- bare Mo(110), surface Mo atom (bonded to 10 Mo, and to O of the adsorbate; 0.2 Å above the adsorbate-free surface's top heavy atom) beside intact adsorbed Hf(MeCp)2Me(OMe), coverage 0.65 per nm²: r²SCAN on r²SCAN+rVV10 geometries (remark: partly dissociated, with a bond stretched by over 18%; at best metastable, as a reacted form is lower) ground-state q_Bader(Mo) 0.25 e, net Bader charge of the core-ionized molybdenum atom, core-hole charge included -0.19 e
- added molybdenum atom in amorphous SiO₂ of normal density made by bond switching, 0 charge state, average over supercells: DFT-r2SCAN (remark: the glass is a bond-switching model) QTAIM charge of Mo at the transition state of migration 0.82 e, M_tot (migration transition state) 4 μB, first-neighbor distance of Mo at the saddle point for migration 2.15 Å, host strain energy at the saddle point of the hop 5.48 eV